Simulation summary

According to LAK, MgIn2HfN4 (P2/m, #10) has a hole conductivity effective mass (directional harmonic mean) of 0.511 m_e.